Computed values

With PBEsol, we obtain for the HfMoN₂ (11-20) surface (space group P-6m2) (thickness t = 8.8 Å) a surface energy per unit area of 2.38 J/m^2.

With revPBE+D3(BJ), we obtain for a substitutional mercury impurity at the silver site (next to 3 Br and 3 Cl) in Ag₃ClBr₂ (space group P-3m1) (1 out of 12) (remark: doubtful) a M_tot per cell of 0.107 Bohr magnetons and a highest spin moment of any atom of 0.057 Bohr magnetons.

With PBE+D3, we obtain for a neutral In vacancy (site 4 of 4) in In5Ga3N8 (space group P-4) (32-atom cell) a M_tot per cell of 3 Bohr magnetons and a highest spin moment of any atom of 0.749 Bohr magnetons.

With rev-vdW-DF2, we obtain for WMoTe4 (space group Pmmn) (remark: doubtful) a reciprocal of the direction-averaged inverse hole effective mass of 1.490 mₑ.

With HSE06, we obtain for neutral selenium on the phosphorus site in a sheet of MnP₂GeSe₆ (calculated in a cell of 30 atoms) (remark: doubtful) a CBM depth below vacuum of 5.26 eV.

With PBE, we obtain for Cr₂AgTe₄ (space group I4₁/amd) a DOS within ~0.4 eV of EF of 0.310 states/eV per atom, a spin polarization P close to the Fermi level of 33.76 % and a highest spin moment of any atom of 3.422 Bohr magnetons.

Calculations on the (0001) surface of HfC (space group P63/mmc) (9.3 Å film) with WC (remark: doubtful: it includes the strain energy of another functional's geometry) yield a surface energy per unit area of 1.81 J/m^2. In the lab, HfC (phase not stated) shows a mean surface energy of 2.13 J/m² (1723 K, multiphase equilibrium).

With PBEsol, we obtain for the Rb₂Se₃ (110) surface (space group Cmc2₁) (thickness t = 12.5 Å) a VBM depth below vacuum of 3.95 eV.